Calculated properties

At the scalar-relativistic LDA level, an isolated Kr⁰–In⁰ atom pair (lowest electronic state found, relative to the separate atoms) (remark: not checked against measurements) shows a pair interaction energy at an interatomic distance of 0.7 Å of 880.8 eV, a pair interaction energy at an interatomic distance of 0.8 Å of 538.3 eV, a pair interaction energy at an interatomic distance of 0.9 Å of 330.3 eV, a pair interaction energy at an interatomic distance of 1 Å of 208.0 eV, a pair interaction energy at an interatomic distance of 1.1 Å of 135.3 eV and a pair interaction energy at an interatomic distance of 1.2 Å of 90.45 eV. According to scalar-relativistic ωB97M-V, an isolated I⁰–Os⁰ atom pair (lowest electronic state found, relative to the separate atoms) (remark: not checked against measurements) has a pair interaction energy at an interatomic distance of 0.4 Å of 8613.9 eV, a pair interaction energy at an interatomic distance of 0.45 Å of 5981.1 eV, a pair interaction energy at an interatomic distance of 0.5 Å of 4299.6 eV, a pair interaction energy at an interatomic distance of 0.6 Å of 2385.1 eV, a pair interaction energy at an interatomic distance of 0.7 Å of 1375.3 eV and a pair interaction energy at an interatomic distance of 0.8 Å of 816.8 eV. At the scalar-relativistic PBE0 level, an isolated Ni⁰–In⁰ atom pair (lowest electronic state found, relative to the separate atoms) (remark: not checked against measurements) shows a pair interaction energy at an interatomic distance of 2.2 Å of -1.515 eV. At the scalar-relativistic MP2 level, an isolated Xe⁰–Pb⁰ atom pair (lowest electronic state found, relative to the separate atoms) (remark: not checked against measurements; lacks spin-orbit coupling, which matters here) shows a pair interaction energy at an interatomic distance of 2 Å of 10.18 eV, a pair interaction energy at an interatomic distance of 2.2 Å of 5.034 eV, a pair interaction energy at an interatomic distance of 2.4 Å of 2.378 eV, a pair interaction energy at an interatomic distance of 2.6 Å of 1.024 eV, a pair interaction energy at an interatomic distance of 2.8 Å of 0.355 eV and a pair interaction energy at an interatomic distance of 3 Å of 0.045 eV. According to scalar-relativistic CCSD(T), an isolated O⁰–Mn⁰ atom pair (lowest electronic state found, relative to the separate atoms) (remark: not checked against measurements) has a pair interaction energy at an interatomic distance of 0.9 Å of 36.29 eV, a pair interaction energy at an interatomic distance of 1 Å of 20.47 eV, a pair interaction energy at an interatomic distance of 1.1 Å of 10.61 eV, a pair interaction energy at an interatomic distance of 1.2 Å of 4.551 eV, a pair interaction energy at an interatomic distance of 1.3 Å of 0.381 eV and a pair interaction energy at an interatomic distance of 1.4 Å of -1.910 eV. According to scalar-relativistic MP2, an isolated Si⁰–Cl⁰ atom pair (lowest electronic state found, relative to the separate atoms) (remark: not checked against measurements) has a pair interaction energy at an interatomic distance of 0.4 Å of 1150.9 eV, a pair interaction energy at an interatomic distance of 0.45 Å of 835.5 eV, a pair interaction energy at an interatomic distance of 0.5 Å of 616.9 eV, a pair interaction energy at an interatomic distance of 0.6 Å of 357.9 eV, a pair interaction energy at an interatomic distance of 0.7 Å of 224.2 eV and a pair interaction energy at an interatomic distance of 0.8 Å of 148.9 eV. At the scalar-relativistic CCSD(T) level, an isolated pair of neutral N and Ca atoms (lowest electronic state found, relative to the separate atoms) (remark: not checked against measurements; the basis may hold a barely bound electron too tightly) shows a pair interaction energy at an interatomic distance of 0.5 Å of 384.5 eV. At the scalar-relativistic Hartree-Fock level, an isolated O⁰–Ti⁰ atom pair (lowest electronic state found, relative to the separate atoms) (remark: not checked against measurements) shows a pair interaction energy at an interatomic distance of 0.125 Å of 8884.1 eV, a pair interaction energy at an interatomic distance of 0.15 Å of 6510.7 eV, a pair interaction energy at an interatomic distance of 0.2 Å of 3775.5 eV, a pair interaction energy at an interatomic distance of 0.25 Å of 2350.8 eV, a pair interaction energy at an interatomic distance of 0.3 Å of 1557.7 eV and a pair interaction energy at an interatomic distance of 0.35 Å of 1089.8 eV. According to scalar-relativistic PBE0, an isolated Na⁰–Lu⁰ atom pair (lowest electronic state found, relative to the separate atoms) (remark: not checked against measurements) has a pair interaction energy at an interatomic distance of 2 Å of 2.880 eV, a pair interaction energy at an interatomic distance of 2.2 Å of 1.634 eV, a pair interaction energy at an interatomic distance of 2.4 Å of 0.925 eV, a pair interaction energy at an interatomic distance of 2.6 Å of 0.402 eV, a pair interaction energy at an interatomic distance of 2.8 Å of 0.018 eV and a pair interaction energy at an interatomic distance of 3 Å of -0.201 eV. At the scalar-relativistic ωB97M-V level, an isolated I⁰–Cs⁰ atom pair (lowest electronic state found, relative to the separate atoms) (remark: not checked against measurements) shows a pair interaction energy at an interatomic distance of 0.8 Å of 818.4 eV, a pair interaction energy at an interatomic distance of 0.9 Å of 531.0 eV, a pair interaction energy at an interatomic distance of 1 Å of 351.1 eV, a pair interaction energy at an interatomic distance of 1.1 Å of 239.4 eV, a pair interaction energy at an interatomic distance of 1.2 Å of 167.8 eV and a pair interaction energy at an interatomic distance of 1.3 Å of 119.9 eV. According to scalar-relativistic Hartree-Fock, an isolated pair of neutral Ni and La atoms (lowest electronic state found, relative to the separate atoms) (remark: not checked against measurements) has a pair interaction energy at an interatomic distance of 1.3 Å of 37.09 eV, a pair interaction energy at an interatomic distance of 1.4 Å of 24.20 eV, a pair interaction energy at an interatomic distance of 1.5 Å of 16.19 eV, a pair interaction energy at an interatomic distance of 1.6 Å of 11.30 eV, a pair interaction energy at an interatomic distance of 1.8 Å of 6.770 eV and a pair interaction energy at an interatomic distance of 2 Å of 4.276 eV. According to scalar-relativistic r²SCAN, an isolated pair of neutral C and Cs atoms (lowest electronic state found, relative to the separate atoms) (remark: not checked against measurements) has a pair interaction energy at an interatomic distance of 1 Å of 69.43 eV, a pair interaction energy at an interatomic distance of 1.1 Å of 44.43 eV, a pair interaction energy at an interatomic distance of 1.2 Å of 28.05 eV, a pair interaction energy at an interatomic distance of 1.3 Å of 17.51 eV, a pair interaction energy at an interatomic distance of 1.4 Å of 10.79 eV and a pair interaction energy at an interatomic distance of 1.5 Å of 6.495 eV. According to scalar-relativistic LDA, an isolated Se⁰–Hg⁰ atom pair (lowest electronic state found, relative to the separate atoms) (remark: not checked against measurements) has a pair interaction energy at an interatomic distance of 0.8 Å of 590.2 eV, a pair interaction energy at an interatomic distance of 0.9 Å of 361.4 eV, a pair interaction energy at an interatomic distance of 1 Å of 222.5 eV, a pair interaction energy at an interatomic distance of 1.1 Å of 138.2 eV, a pair interaction energy at an interatomic distance of 1.2 Å of 86.62 eV and a pair interaction energy at an interatomic distance of 1.3 Å of 54.55 eV. According to scalar-relativistic PBE0, an isolated S⁰–Ti⁰ atom pair (lowest electronic state found, relative to the separate atoms) (remark: not checked against measurements) has a pair interaction energy at an interatomic distance of 0.45 Å of 1040.2 eV, a pair interaction energy at an interatomic distance of 0.5 Å of 779.6 eV, a pair interaction energy at an interatomic distance of 0.6 Å of 466.6 eV, a pair interaction energy at an interatomic distance of 0.7 Å of 298.0 eV, a pair interaction energy at an interatomic distance of 0.8 Å of 186.3 eV and a pair interaction energy at an interatomic distance of 0.9 Å of 113.3 eV. According to scalar-relativistic r²SCAN, an isolated pair of neutral F and Pt atoms (lowest electronic state found, relative to the separate atoms) (remark: not checked against measurements; lacks spin-orbit coupling, which matters here) has a pair interaction energy at an interatomic distance of 0.8 Å of 185.9 eV, a pair interaction energy at an interatomic distance of 0.9 Å of 110.9 eV, a pair interaction energy at an interatomic distance of 1 Å of 65.70 eV, a pair interaction energy at an interatomic distance of 1.1 Å of 37.62 eV, a pair interaction energy at an interatomic distance of 1.2 Å of 20.15 eV and a pair interaction energy at an interatomic distance of 1.3 Å of 9.474 eV. According to scalar-relativistic r²SCAN, an isolated Se⁰–Ru⁰ atom pair (lowest electronic state found, relative to the separate atoms) (remark: not checked against measurements) has a pair interaction energy at an interatomic distance of 0.3 Å of 9309.0 eV, a pair interaction energy at an interatomic distance of 0.35 Å of 6205.5 eV, a pair interaction energy at an interatomic distance of 0.4 Å of 4338.8 eV, a pair interaction energy at an interatomic distance of 0.45 Å of 3143.8 eV, a pair interaction energy at an interatomic distance of 0.5 Å of 2243.4 eV and a pair interaction energy at an interatomic distance of 0.6 Å of 1197.9 eV. At the scalar-relativistic Hartree-Fock level, an isolated Sc⁰–Sr⁰ atom pair (lowest electronic state found, relative to the separate atoms) (remark: not checked against measurements) shows a pair interaction energy at an interatomic distance of 0.6 Å of 823.0 eV, a pair interaction energy at an interatomic distance of 0.7 Å of 514.2 eV, a pair interaction energy at an interatomic distance of 0.8 Å of 330.0 eV, a pair interaction energy at an interatomic distance of 0.9 Å of 214.2 eV, a pair interaction energy at an interatomic distance of 1 Å of 142.5 eV and a pair interaction energy at an interatomic distance of 1.1 Å of 96.89 eV. At the scalar-relativistic r²SCAN level, an isolated pair of neutral S and Ta atoms (lowest electronic state found, relative to the separate atoms) (remark: not checked against measurements; lacks spin-orbit coupling, which matters here) shows a pair interaction energy at an interatomic distance of 1.5 Å of 8.503 eV, a pair interaction energy at an interatomic distance of 1.6 Å of 2.603 eV, a pair interaction energy at an interatomic distance of 1.8 Å of -3.660 eV and a pair interaction energy at an interatomic distance of 2 Å of -5.753 eV. According to scalar-relativistic CCSD(T), an isolated K⁰–Tl⁰ atom pair (lowest electronic state found, relative to the separate atoms) (remark: not checked against measurements; lacks spin-orbit coupling, which matters here) has a pair interaction energy at an interatomic distance of 2.8 Å of 0.096 eV and a pair interaction energy at an interatomic distance of 3 Å of -0.201 eV. At the scalar-relativistic ωB97M-V level, an isolated C⁰–I⁰ atom pair (lowest electronic state found, relative to the separate atoms) (remark: not checked against measurements) shows a pair interaction energy at an interatomic distance of 1.8 Å of -2.257 eV and a pair interaction energy at an interatomic distance of 2 Å of -2.820 eV. According to scalar-relativistic PBE0, an isolated Cl⁰–Hg⁰ atom pair (lowest electronic state found, relative to the separate atoms) (remark: not checked against measurements) has a pair interaction energy at an interatomic distance of 0.7 Å of 643.7 eV, a pair interaction energy at an interatomic distance of 0.8 Å of 387.1 eV, a pair interaction energy at an interatomic distance of 0.9 Å of 237.3 eV, a pair interaction energy at an interatomic distance of 1 Å of 149.4 eV, a pair interaction energy at an interatomic distance of 1.1 Å of 96.32 eV and a pair interaction energy at an interatomic distance of 1.2 Å of 62.89 eV. At the scalar-relativistic r²SCAN level, an isolated Si⁰–Cr⁰ atom pair (lowest electronic state found, relative to the separate atoms) (remark: not checked against measurements) shows a pair interaction energy at an interatomic distance of 1.6 Å of 2.917 eV, a pair interaction energy at an interatomic distance of 1.8 Å of 0.025 eV and a pair interaction energy at an interatomic distance of 2 Å of -1.167 eV. According to scalar-relativistic CCSD(T), an isolated pair of neutral Mg and Ar atoms (lowest electronic state found, relative to the separate atoms) (remark: not checked against measurements) has a pair interaction energy at an interatomic distance of 0.4 Å of 1056.7 eV, a pair interaction energy at an interatomic distance of 0.45 Å of 785.9 eV, a pair interaction energy at an interatomic distance of 0.5 Å of 580.2 eV, a pair interaction energy at an interatomic distance of 0.6 Å of 332.5 eV, a pair interaction energy at an interatomic distance of 0.7 Å of 205.2 eV and a pair interaction energy at an interatomic distance of 0.8 Å of 135.6 eV. According to scalar-relativistic PBE0, an isolated B⁰–Pt⁰ atom pair (lowest electronic state found, relative to the separate atoms) (remark: not checked against measurements) has a pair interaction energy at an interatomic distance of 0.5 Å of 613.0 eV, a pair interaction energy at an interatomic distance of 0.6 Å of 345.2 eV and a pair interaction energy at an interatomic distance of 0.7 Å of 200.8 eV. At the scalar-relativistic ωB97M-V level, an isolated pair of neutral Rh and Xe atoms (lowest electronic state found, relative to the separate atoms) (remark: not checked against measurements) shows a pair interaction energy at an interatomic distance of 1.4 Å of 48.20 eV, a pair interaction energy at an interatomic distance of 1.5 Å of 31.26 eV, a pair interaction energy at an interatomic distance of 1.6 Å of 20.23 eV, a pair interaction energy at an interatomic distance of 1.8 Å of 8.084 eV, a pair interaction energy at an interatomic distance of 2 Å of 2.578 eV and a pair interaction energy at an interatomic distance of 2.2 Å of 0.351 eV. At the scalar-relativistic CCSD(T) level, an isolated K⁰–Ni⁰ atom pair (lowest electronic state found, relative to the separate atoms) (remark: not checked against measurements) shows a pair interaction energy at an interatomic distance of 2.2 Å of -0.591 eV. At the scalar-relativistic LDA level, an isolated Ca⁰–Cr⁰ atom pair (lowest electronic state found, relative to the separate atoms) (remark: not checked against measurements) shows a pair interaction energy at an interatomic distance of 0.5 Å of 929.6 eV, a pair interaction energy at an interatomic distance of 0.6 Å of 530.5 eV, a pair interaction energy at an interatomic distance of 0.7 Å of 290.2 eV, a pair interaction energy at an interatomic distance of 0.8 Å of 167.0 eV, a pair interaction energy at an interatomic distance of 0.9 Å of 105.1 eV and a pair interaction energy at an interatomic distance of 1 Å of 66.81 eV. At the scalar-relativistic LDA level, an isolated Pt⁰–Hg⁰ atom pair (lowest electronic state found, relative to the separate atoms) (remark: not checked against measurements) shows a pair interaction energy at an interatomic distance of 0.45 Å of 8132.1 eV, a pair interaction energy at an interatomic distance of 0.5 Å of 5637.2 eV, a pair interaction energy at an interatomic distance of 0.6 Å of 2925.3 eV, a pair interaction energy at an interatomic distance of 0.7 Å of 1635.1 eV, a pair interaction energy at an interatomic distance of 0.8 Å of 953.3 eV and a pair interaction energy at an interatomic distance of 0.9 Å of 574.6 eV. At the scalar-relativistic PBE0 level, an isolated F⁰–Rh⁰ atom pair (lowest electronic state found, relative to the separate atoms) (remark: not checked against measurements) shows a pair interaction energy at an interatomic distance of 1.1 Å of 28.66 eV, a pair interaction energy at an interatomic distance of 1.2 Å of 15.53 eV, a pair interaction energy at an interatomic distance of 1.3 Å of 7.404 eV, a pair interaction energy at an interatomic distance of 1.4 Å of 2.389 eV, a pair interaction energy at an interatomic distance of 1.5 Å of -0.667 eV and a pair interaction energy at an interatomic distance of 1.6 Å of -2.400 eV. At the scalar-relativistic CCSD(T) level, an isolated O⁰–S⁰ atom pair (lowest electronic state found, relative to the separate atoms) (remark: not checked against measurements) shows a pair interaction energy at an interatomic distance of 0.35 Å of 865.0 eV, a pair interaction energy at an interatomic distance of 0.4 Å of 615.7 eV, a pair interaction energy at an interatomic distance of 0.45 Å of 453.8 eV, a pair interaction energy at an interatomic distance of 0.5 Å of 345.3 eV, a pair interaction energy at an interatomic distance of 0.6 Å of 213.8 eV and a pair interaction energy at an interatomic distance of 0.7 Å of 123.8 eV. At the scalar-relativistic PBE0 level, an isolated Co⁰–Ir⁰ atom pair (lowest electronic state found, relative to the separate atoms) (remark: not checked against measurements; lacks spin-orbit coupling, which matters here) shows a pair interaction energy at an interatomic distance of 1 Å of 139.7 eV, a pair interaction energy at an interatomic distance of 1.1 Å of 83.10 eV, a pair interaction energy at an interatomic distance of 1.2 Å of 49.40 eV, a pair interaction energy at an interatomic distance of 1.3 Å of 29.10 eV, a pair interaction energy at an interatomic distance of 1.4 Å of 16.77 eV and a pair interaction energy at an interatomic distance of 1.5 Å of 9.147 eV. According to scalar-relativistic PBE0, an isolated Sb⁰–Re⁰ atom pair (lowest electronic state found, relative to the separate atoms) (remark: not checked against measurements) has a pair interaction energy at an interatomic distance of 0.4 Å of 8336.6 eV, a pair interaction energy at an interatomic distance of 0.45 Å of 5767.8 eV, a pair interaction energy at an interatomic distance of 0.5 Å of 4122.3 eV, a pair interaction energy at an interatomic distance of 0.6 Å of 2258.3 eV, a pair interaction energy at an interatomic distance of 0.7 Å of 1293.0 eV and a pair interaction energy at an interatomic distance of 0.8 Å of 762.1 eV.